Computed values

When In3GaN2As2 (Cm) is calculated with DFT (r2SCAN), the minimum first-shell coordination distance d$_{min}$ of N is 1.988 angstrom and the first-shell N bond distance (max.) is 2.263 angstrom. We ran r²SCAN+D3(BJ)-ATM on beta-bismuth orthotantalate and found that its direction-averaged optical dielectric constant is 5.578 and its directionally averaged long-wavelength refractive index is 2.362. We ran hybrid DFT (HSE06) on chalcopyrite-type CuN$_2$P (-0.8% biaxial strain in the (110) plane) and found that its calculated direct band gap is 3.647 eV. We ran DFT-PBEsol on CN$_3$TaZr$_3$ (Pmm2) and found that its lowest Γ-point phonon frequency excluding acoustic modes (imaginary reported as negative) is 113.9 cm⁻¹, its dimensionless electron–phonon coupling λ$_{el}$-ph is 0.848 and its mean free path l$_e$ of conduction electrons at room temperature is 4.264 nm.